TlAl3Mo3O11 (P63mc) by r2SCAN → mass per unit volume 6.53 g cm⁻³, energy above the lowest-energy combination of other phases 19 meV per atom, cohesive energy Ec 5.88 eV per atom
ScIn7O12 (R-3) by r2SCAN → mass per unit volume 6.85 g cm⁻³, energy above the lowest-energy combination of other phases 26 meV per atom, cohesive energy Ec 4.82 eV per atom
Li4TaNb3O12 (R3) by r2SCAN → bulk modulus 121 GPa
Ti7Ir2C6 (P-3m1) by r2SCAN → mass per unit volume 7.85 g cm⁻³, energy above the lowest-energy combination of other phases 101 meV per atom, cohesive energy Ec 7.04 eV per atom, D(EF) 0.19 per eV per atom
Nd12ScMg45 (R-3m) by r2SCAN (remark: 4f moments left out; the magnetic order is undecided) → largest site-resolved magnetic moment 0.36 Bohr magnetons, Js 0.01 T, magnitude of the spin polarisation of the Fermi-level density of states 2 %
Hf₆CN₅ (C2/m, no. 12) by r2SCAN → mass per unit volume 13.58 g cm⁻³, energy above the lowest-energy combination of other phases 11 meV per atom, cohesive energy Ec 7.60 eV per atom, D(EF) 0.25 per eV per atom
LiPaO3 (Cmcm) by HSE06 → calculated band gap 4.2 eV
NiPt₂(0001) surface (P3̄m1, no. 164), slab: large by r2SCAN → Ead of F using r²SCAN 0.85 eV
TaNi₄Pb (Cmcm, no. 63) by r2SCAN → enthalpy of formation -0.2 eV per atom
CsSc3Te4 (P-3m1) by r²SCAN+rVV10 → mass per unit volume 5.30 g cm⁻³, energy above the lowest-energy combination of other phases 6 meV per atom, cohesive energy Ec 4.35 eV per atom, D(EF) 0.36 per eV per atom
MgPt₂Sn₃ (P4₂/mcm, no. 132) by r2SCAN → calculated band gap 0.0 eV
ordered Hg₀.₈Cd₀.₂S (P3m1, no. 156) by r²SCAN+rVV10 → enthalpy of formation -0.3 eV per atom
ordered Cs₅.₅K₀.₅MgGe₈(111̄) surface (P2₁, no. 4) by r2SCAN (remark: may be polar) → surface energy per unit area 0.2 J/m2
rock salt TlCl by r²SCAN+rVV10 → mass per unit volume 6.17 g cm⁻³, energy above the lowest-energy combination of other phases 37 meV per atom, cohesive energy Ec 2.99 eV per atom; vs experiment: density = 6.37 g/cm³ (NaCl structure); TlCl (Pm-3m): cohesive energy = 2.6 eV per atom
WMo3 (Fm-3m) by r2SCAN → mean atomic volume 16 A^3/atom
CdIn2SiP4 (I-42m) by HSE06 → enthalpy of formation -0.3 eV per atom
Mg₃Ga₄O₉ (C2/m, no. 12) by r2SCAN → shear modulus of elasticity 95 GPa, E-modulus 240 GPa
KNbTe₂ (P2₁/m, no. 11) by HSE06 → calculated band gap 0.0 eV
TlCa₂NbO₆ (P2₁/c, no. 14) by PBEsol → shear modulus of elasticity 59 GPa, E-modulus 155 GPa
Ba₂HfO₄ (I4/mmm, no. 139) by r²SCAN+U → enthalpy of formation -3.5 eV per atom
V₆NiGe(210) surface (Pm3̄, no. 200) by PBEsol → work function 4.4 eV
LaSb3O6(PO4)2 (R-3m) by DD-RSH-CAM with spin-orbit coupling → calculated band gap 6.8 eV
Ag₂TiSbSe₄ (Imma, no. 74) by r²SCAN+rVV10 → mass per unit volume 6.63 g cm⁻³, energy above the lowest-energy combination of other phases 107 meV per atom, cohesive energy Ec 3.60 eV per atom, D(EF) 0.10 per eV per atom
ZnO (R3̄, no. 148) by HSE06 → enthalpy of formation -1.4 eV per atom; vs experiment: ZnO (zincite, P63mc): formation enthalpy = -348.28 kJ/mol (298 K)